DFT results

With HSE06 on r2SCAN geometries, we obtain for an In atom (bonded to 6 O; 3.88 Å from the defect) at an O vacancy (charge +2; the missing O was bonded to 3 In; nearest metals In at 2.2 Å, In at 2.3 Å, In at 2.6 Å, Ga at 3.3 Å and Zn at 3.7 Å) in low-density amorphous structure of InGaZnO4 at 4.75 grams per cubic centimetre (remark: such values missed their lab check, which had only other elements; a learned potential made the glass; includes a lasting rearrangement of the glass) a ¹¹⁵In NMR quadrupolar coupling parameter C_Q of -238 MHz.